DFT results

r²SCAN+rVV10 run on a free-standing (-101) film of 8 cation layers cut from monoclinic (P21/c) ZrO2, with 1 × (O replaced by NH) on each face per 35 Å² cell (remark: not checked against measurements) finished: surface energy (mean of both faces, relative to the crystal and free NH3 and H2O at 0 K) = 2.15 J/m2, energy relative to the bulk monoclinic (P21/c) phase and free NH3 and H2O at 0 K = 592.8 meV per cation, energy change from the bare film (per O replaced by NH, taking up NH3 and giving off H2O, negative if favorable) = 1.090 eV
rev-vdW-DF2 run on CH2CC(O)CHCCC on the (211) surface of iridium (remark: this method missed its lab check) finished: formation energy (against CH4(g), H2O(g) and H2(g)) = 7.94 eV